Compound & Case & Method & N 2p AO contribution to the ionized MO (vertical ionization) [%] & H 1s AO contribution to the ionized MO (vertical ionization) [%] & r_rms of the orbital vacated on vertical ionisation [Å] \\
\hline
gaseous ZnCl(Me-amd) & name: chloro(N,N'-dimethylacetamidinato)zinc & ωB97M-V//ωB97X-D3(BJ) & 86 & 10 & 1.8 \\